| Formula | Symmetry | Case | Theory | Remark | Result |
|---|---|---|---|---|---|
| CuGe2As3 | Imm2 | - | PET-OMAD-S (machine-learned potential) | - | enthalpy of formation -0.01 eV per atom |
| Co3Sn4 | R-3m | (10-11) surface, 10.3 Å film | GGA-PBEsol | - | DOS near EF (about ±0.2 eV) 0.953 states/eV per atom |
| RhMg2Sr | Cmcm | (001)-oriented surface, t_film = 16.0 Å | SOGGA | - | surface formation energy 0.87 J/m2 |
| GaIn2P2As | P-3m1 | - | HSE | - | DOS near EF (about ±0.2 eV) 0.394 states/eV per atom |
| ordered Mg0.75Cd0.125Zn0.125S | P4/mmm | Bi atom occupying a S lattice site (next to 6 Mg), 1 of 16 replaced | DD-PBE0 | doubtful | total spin moment per cell 1 μ_B; largest atomic spin magnetic moment 0.331 μ_B |
| Rb2NaMnF6 | I4/mmm | (100) surface, 5.9 Å film | GGA-PBEsol | - | total magnetic moment per atom 0.40 μ_B/atom |
| GaSr2GeN | P21/m | - | HSEsol | - | calculated E_gap 0.50 eV |
| GaZn2Ti2Zr2Si | C222 | - | AM05 | - | DOS near EF (about ±0.4 eV) 0.710 states/eV per atom |
| AsTe2 | P-3m1 | - | PBEsol+D3(BJ) | doubtful: it includes the strain energy of another functional's geometry | enthalpy of formation 0.03 eV per atom |
| VTiCl6 | C2/m | Mn atom occupying a vanadium lattice site, 1 of 4 replaced | r2SCAN+rVV10 | - | total spin moment per cell 2 μ_B; largest atomic spin magnetic moment 4.463 μ_B |
| Co12W2TaTi | Amm2 | Hf atom occupying a W lattice site (site 1 of 2), 1 of 4 replaced | r2SCAN+SOC | doubtful: it includes the strain energy of another functional's geometry | ΔE_sub -0.74 eV |
| Ga2Co4Mn2C | I4/mmm | - | PET-OMat-S (machine-learned potential) | without LO-TO splitting | maximum zone-center phonon frequency (no LO-TO splitting) 659 cm⁻¹ |
| BiSF | P63mc | (11-20)-oriented surface, t_film = 4.0 Å | GGA-PBEsol | - | calculated E_gap 2.20 eV |
| W3TaS5Se3 | P1 | As atom occupying a Se lattice site (site 3 of 3), 1 of 6 replaced | r2SCAN+D3(BJ) | - | lattice parameter a 3.264 Å; lattice constant b 5.655 Å; c-axis length 12.87 Å; average distance from the dopant site to its 3 nearest neighbors 2.534 Å; lattice volume change on a per-atom basis -0.313 % |
| AlGaSc | Pnma | (001)-oriented surface, t_film = 7.9 Å | r²SCAN | - | surface formation energy 1.39 J/m2 |
| Al3Pt4Y2Ge | P-4m2 | neutral Y vacancy, vs. pure elements, 30 atoms/cell | GGA-PBEsol | - | defect formation enthalpy ΔHf 4.14 eV |